reaction Ru(EtCp)2* → Ru(EtCp)* + (EtCp)* on Ru(10-11) by RPBE//rev-vdW-DF2 (remark: the saddle is mainly another motion than the bond's breaking; the reactant is unbound in this method, so this means little) -> barrier height from the adsorbed reactant to the transition state 1.43 eV
the reaction HCOOH* → CHOH* + O* on Mo(110) precovered with 10.7 O per nm², 1.12 nm² cell by rev-vdW-DF2 (remark: this method missed its lab check on clean surfaces' barriers; the layer rearranges into a lower form than its reference; the layer has a lower arrangement that the search missed; the barrier may be far too high, as the path may not begin at the reactant's lowest pose; counts from the reactant's rearranged layer; the top may be too high, as its layer is in a higher form than the reactant's) -> barrier height from the adsorbed reactant to the transition state 1.13 eV